Computed values

compound; case; method; remark; separation of the cobalt atom from its closest neighbor [Å]
interstitial Co in amorphous SrTiO3; charge +3, mean over cells' lowest sites; r²SCAN; "this method missed its lab check; a learned potential made the glass"; 1.80
interstitial Co in amorphous Nb2O5; charge 0, mean over cells' lowest sites; r²SCAN; "this method missed its lab check; a learned potential made the glass; charge or spin leaves the guest in some cells"; 1.97